Simulation summary

Crystal & Space group & System & Method & Energy difference ΔE with respect to the unstrained lattice [meV per atom] & Mean in-plane normal stress in the tension-positive convention [GPa] \\
\hline
W2SSe2Te & P3m1 & +1.6% biaxial strain in the (0001) plane, other dimensions held & r2SCAN+D3(BJ) & 7.648 & 3.598 \\
NiTi2ZrSi4 & Pm & -2.4% biaxial strain in the (001) plane & PET-OMat-S (machine-learned potential) & 10.61 & -4.745 \\